Calculated properties

formula	space group	system	method	substitution energy [eV]
monoclinic Ba2GeAs2	P21/c	Sb dopant on a Ge site, 1 in 8	r2SCAN	0.55
tetragonal Zr5Te4	I4/m	Ca dopant on a Zr site (12-fold site), 1 in 15	r2SCAN	1.17